Calculated properties

hexagonal Cu6 Ta1 Zr2 (P6/mmm, #191) was studied in DFT-r2SCAN, where its mean Zr Bader volume equals 14.0 Å^3, its mean Ta Bader volume equals 15.1 Å^3 and its mean Cu Bader volume equals 14.4 Å^3. Fr2KZnF6 (Fm-3m) was studied in DFT-r2SCAN, where its mean Fr Bader volume equals 36.6 Å^3, its mean K Bader volume equals 18.2 Å^3, its mean Zn Bader volume equals 7.4 Å^3 and its mean F Bader volume equals 15.0 Å^3. YFe2B2 (P-1) was studied in DFT-r2SCAN, where its mean Y Bader volume equals 14.5 Å^3, its mean Fe Bader volume equals 12.7 Å^3 and its mean B Bader volume equals 11.2 Å^3. Within DFT-r2SCAN, rhombohedral Ag1 Ni3 Si6 (R-3m, #166) is found to have a mean Ni Bader volume of 13.3 Å^3, a mean Ag Bader volume of 19.1 Å^3 and a mean Si Bader volume of 13.2 Å^3. Within DFT-r2SCAN, orthorhombic Al1 Ge3 Sr2 (Fmmm, #69) is found to have a mean Sr Bader volume of 20.4 Å^3, a mean Al Bader volume of 16.1 Å^3 and a mean Ge Bader volume of 32.1 Å^3. Within DFT-r2SCAN, V3CoNi2 (P4/mmm) is found to have a mean V Bader volume of 10.1 Å^3, a mean Co Bader volume of 12.8 Å^3 and a mean Ni Bader volume of 13.3 Å^3. Within DFT-r2SCAN, orthorhombic Mn1 Pd1 Si1 (Pnma, #62) is found to have a mean Mn Bader volume of 11.5 Å^3, a mean Pd Bader volume of 17.4 Å^3 and a mean Si Bader volume of 13.5 Å^3. Within DFT-r2SCAN, tetragonal Ir1 Ru1 Sn1 Zr1 (I-4m2, #119) is found to have a mean Zr Bader volume of 12.2 Å^3, a mean Ru Bader volume of 18.2 Å^3, a mean Ir Bader volume of 21.2 Å^3 and a mean Sn Bader volume of 16.2 Å^3. Within DFT-r2SCAN, orthorhombic Cu2 S4 Ta1 Tl1 (Ama2, #40) is found to have a mean Tl Bader volume of 33.1 Å^3, a mean Cu Bader volume of 13.6 Å^3, a mean Ta Bader volume of 13.6 Å^3 and a mean S Bader volume of 28.6 Å^3. Within DFT-r2SCAN, YMg4Au2 (P42/mnm) is found to have a mean Y Bader volume of 18.0 Å^3, a mean Mg Bader volume of 9.0 Å^3 and a mean Au Bader volume of 48.2 Å^3. FeIr5Al6 (Cmmm) was studied in DFT-r2SCAN, where its mean Fe Bader volume equals 15.2 Å^3, its mean Ir Bader volume equals 23.3 Å^3 and its mean Al Bader volume equals 4.2 Å^3. La2Y2Ag (I4/mmm) was studied in DFT-r2SCAN, where its mean La Bader volume equals 36.7 Å^3, its mean Y Bader volume equals 24.0 Å^3 and its mean Ag Bader volume equals 33.8 Å^3. hexagonal La5 O1 Si3 (P63/mcm, #193) was studied in DFT-r2SCAN, where its mean La Bader volume equals 23.5 Å^3, its mean Si Bader volume equals 33.8 Å^3 and its mean O Bader volume equals 14.2 Å^3. Within DFT-r2SCAN, tetragonal Au4 Sn3 Sr2 Zn1 (P-4m2, #115) is found to have a mean Sr Bader volume of 20.1 Å^3, a mean Au Bader volume of 28.1 Å^3, a mean Zn Bader volume of 17.2 Å^3 and a mean Sn Bader volume of 23.8 Å^3. rhombohedral Ag1 B1 Pt2 (R-3m, #166) was studied in DFT-r2SCAN, where its mean Pt Bader volume equals 17.4 Å^3, its mean Ag Bader volume equals 17.3 Å^3 and its mean B Bader volume equals 5.5 Å^3. orthorhombic Ba1 Ca1 O6 Sn2 (Pmc21, #26) was studied in DFT-r2SCAN, where its mean Ba Bader volume equals 21.1 Å^3, its mean Ca Bader volume equals 12.3 Å^3, its mean Sn Bader volume equals 9.7 Å^3 and its mean O Bader volume equals 13.5 Å^3. Within r²SCAN+rVV10, tetragonal Hg1 Mg1 Te2 (I-42d, #122) is found to have a mean Mg Bader volume of 7.6 Å^3, a mean Hg Bader volume of 29.7 Å^3 and a mean Te Bader volume of 49.4 Å^3. orthorhombic Al1 Ga5 Ir6 (Immm, #71) was studied in DFT-r2SCAN, where its mean Ir Bader volume equals 18.7 Å^3, its mean Ga Bader volume equals 9.7 Å^3 and its mean Al Bader volume equals 4.3 Å^3. Within DFT-r2SCAN, Rb3CdH5 (I4/mcm) is found to have a mean Rb Bader volume of 29.8 Å^3, a mean Cd Bader volume of 25.2 Å^3 and a mean H Bader volume of 15.5 Å^3. Within r²SCAN+rVV10, NH4SbO2 (P21/c) is found to have a mean N Bader volume of 16.1 Å^3, a mean H Bader volume of 2.3 Å^3, a mean Sb Bader volume of 22.8 Å^3 and a mean O Bader volume of 15.7 Å^3. rhombohedral F6 Hg1 Sn1 (R-3, #148) was studied in DFT-r2SCAN, where its mean Hg Bader volume equals 18.2 Å^3, its mean Sn Bader volume equals 9.3 Å^3 and its mean F Bader volume equals 15.6 Å^3. hexagonal Ba2 Ni1 O6 Ru1 (P63/mmc, #194) was studied in r²SCAN+U, where its mean Ba Bader volume equals 21.3 Å^3, its mean Ni Bader volume equals 8.2 Å^3, its mean Ru Bader volume equals 9.6 Å^3 and its mean O Bader volume equals 12.1 Å^3. Within DFT-r2SCAN, orthorhombic Al1 Ba3 F1 O4 (Pnma, #62) is found to have a mean Ba Bader volume of 23.4 Å^3, a mean Al Bader volume of 3.4 Å^3, a mean O Bader volume of 16.3 Å^3 and a mean F Bader volume of 15.2 Å^3. monoclinic Ce1 Li2 Se3 (C2/m, #12) was studied in DFT-r2SCAN, where its mean Li Bader volume equals 4.1 Å^3, its mean Ce Bader volume equals 19.1 Å^3 and its mean Se Bader volume equals 37.1 Å^3. Within DFT-r2SCAN, monoclinic C1 O8 Rb3 V1 (Cm, #8) is found to have a mean Rb Bader volume of 25.9 Å^3, a mean V Bader volume of 6.5 Å^3, a mean C Bader volume of 3.6 Å^3 and a mean O Bader volume of 15.6 Å^3. Within DFT-r2SCAN, tetragonal Ba1 O12 P4 Tl2 (I-4, #82) is found to have a mean Tl Bader volume of 29.7 Å^3, a mean Ba Bader volume of 23.1 Å^3, a mean P Bader volume of 3.0 Å^3 and a mean O Bader volume of 16.8 Å^3. Within DFT-r2SCAN, tetragonal Ag1 K1 O1 (I4/mmm, #139) is found to have a mean K Bader volume of 20.5 Å^3, a mean Ag Bader volume of 28.6 Å^3 and a mean O Bader volume of 15.1 Å^3. Within DFT-r2SCAN, orthorhombic Ba4 Ga1 O1 (Pmn21, #31) is found to have a mean Ba Bader volume of 41.5 Å^3, a mean Ga Bader volume of 58.5 Å^3 and a mean O Bader volume of 18.5 Å^3. cubic In1 Ni4 Y1 (F-43m, #216) was studied in DFT-r2SCAN, where its mean Y Bader volume equals 13.5 Å^3, its mean Ni Bader volume equals 13.5 Å^3 and its mean In Bader volume equals 17.7 Å^3. Within r²SCAN+rVV10, triclinic H4 O12 Pb1 S3 (P-1, #2) is found to have a mean Pb Bader volume of 20.2 Å^3, a mean H Bader volume of 1.3 Å^3, a mean S Bader volume of 3.6 Å^3 and a mean O Bader volume of 16.5 Å^3. Cu2RhSeS2 (C2/m) was studied in DFT-r2SCAN, where its mean Cu Bader volume equals 13.2 Å^3, its mean Rh Bader volume equals 14.5 Å^3, its mean Se Bader volume equals 20.4 Å^3 and its mean S Bader volume equals 23.2 Å^3. tetragonal B1 Fe2 P1 Sc1 (I4mm, #107) was studied in DFT-r2SCAN, where its mean Sc Bader volume equals 9.9 Å^3, its mean Fe Bader volume equals 11.3 Å^3, its mean B Bader volume equals 10.5 Å^3 and its mean P Bader volume equals 17.2 Å^3.